Calculated properties

YCo4Si in P-6m2 was studied in DFT (r2SCAN) (remark: doubtful: it includes the strain energy of another functional's geometry), where its heat of formation equals -0.31 eV atom⁻¹.
CuAu2AgSn4 in P2/m was studied in DFT (r2SCAN) (remark: doubtful: it includes the strain energy of another functional's geometry), where its heat of formation equals -0.06 eV atom⁻¹.
Al3AsPSb in No. 156 was studied in DFT (PBE), where its heat of formation equals -0.37 eV atom⁻¹.
Bi3K4 in No. 63 was studied in PET-OMat-S (machine-learned potential), where its heat of formation equals -0.34 eV atom⁻¹.
Within vdW-DF2, barium stannate (BaSnO3) in No. 74 (remark: doubtful: it includes the strain energy of another functional's geometry) is found to have a heat of formation of -2.33 eV atom⁻¹.
Within DFT-LDA, MgTe2Zn in No. 156 is found to have a heat of formation of -0.59 eV atom⁻¹.
Within DFT-LDA, MoSSe in No. 156 (remark: doubtful: it includes the strain energy of another functional's geometry) is found to have a heat of formation of -0.65 eV atom⁻¹.
hafnium silicate (HfSiO4) in No. 115 was studied in DFT (r2SCAN) (remark: doubtful: it includes the strain energy of another functional's geometry), where its heat of formation equals -2.90 eV atom⁻¹. In the lab, HfSiO4 (hafnon (zircon structure), I41/amd) shows a formation enthalpy of -2050.6 kJ/mol (298 K, drop solution calorimetry).